Task: estimate the DFT-r2SCAN result for the (11-20) surface of AuGaO2 [R-3m] (ending in AuGaO2 over AuGaO2).
Answer: surface energy σ 1.15 J/m²

Task: estimate the r2SCAN+U result for the YWO<sub>4</sub>(131) surface [Cmmm, #65] (O termination above YWO<sub>2</sub>).
Answer: surface energy σ 1.14 J/m²

Q: What does DFT-r2SCAN give for the Tm<sub>2</sub>OS<sub>2</sub>(100) surface [P2<sub>1</sub>/c, #14] (S termination above Tm)?
A: The surface energy σ is 0.95 J/m².

Q: What does r2SCAN+rVV10 give for the CaY<sub>2</sub>Te<sub>2</sub>Se<sub>2</sub>(001) surface [P2/m, #10] (a half layer of Ca termination above Te)?
A: The surface energy σ is 0.59 J/m².

Q: What does DFT-r2SCAN give for the Y<sub>2</sub>Rh<sub>3</sub>Pt(10-11) surface [R-3m, #166] (a half layer of Rh termination above Y)?
A: The surface energy σ is 1.88 J/m².

Task: estimate the DFT-r2SCAN result for the La<sub>2</sub>Cu<sub>3</sub>Ga(111) surface [Fmmm, #69] (2 Cu termination above 2 La).
Answer: surface energy σ 0.96 J/m²

Task: estimate the DFT-r2SCAN result for the MgZn<sub>3</sub>S<sub>4</sub>(001) surface [I-42m, #121] (a half layer of Zn termination above 2 S).
Answer: surface energy σ 0.76 J/m²

Q: What does DFT-r2SCAN give for the (11-20) surface of Nb7Ru6B8 [P6/m] (ending in Nb (out of NbB) over Nb, B (out of NbB) and Ru)?
A: The surface energy σ is 3.47 J/m².

Q: What does r2SCAN+U give for the SrZnNiF<sub>6</sub>(10-10) surface [P-31c, #163] (Zn (out of ZnNi) termination above a half layer of F, a half layer of F, Ni (out of ZnNi) and Sr<sub>2</sub>F<sub>4</sub>)?
A: The surface energy σ is 0.75 J/m².

Task: estimate the r2SCAN+rVV10 result for the (100) surface of Tl4S3 [P21/c] (ending in S over 2 Tl).
Answer: surface energy σ 0.39 J/m²

Q: What does DFT-r2SCAN give for the ScRh<sub>2</sub>Ge(001) surface [I4/mmm, #139] (a half layer of ScGe termination above 2 Rh)?
A: The surface energy σ is 1.81 J/m².

Task: estimate the DFT-r2SCAN result for the (110) surface of PtIn6Ga2O8 [Fm-3m] (ending in half a plane of In over 2 O).
Answer: surface energy σ 0.89 J/m²